DFT-PBEsol gives GeSi4 in #160 (+2.25% shear strain between [11-20] and [1-100]) an energy difference ΔE with respect to the unstrained lattice of 2.065 meV per atom and a shearing stress of 1.429 GPa.
DFT-PBE gives MgCdZnS3 in P3m1 a cell parameter a of 4.018 angstrom, a lattice parameter c of 19.79 angstrom, a crystal density of 3.581 g cm⁻³, a mean nearest-neighbor separation of 2.429 angstrom, a shortest Zn–neighbor distance in the first coordination shell of 2.351 angstrom and a d_max from Zn to its first coordination shell of 2.431 angstrom.
DFT-PBEsol gives a 2D slab of BN a cell parameter a of 2.505 angstrom, a mean nearest-neighbor separation of 1.446 angstrom, a vertical height h between the lowest and highest atoms of 0.000 angstrom, a shortest B–neighbor distance in the first coordination shell of 1.446 angstrom and a d_max from B to its first coordination shell of 1.446 angstrom.
PBE0@PBE predicts that Ge2CO2 in #119 has a calculated minimum vertical band gap of 3.482 eV.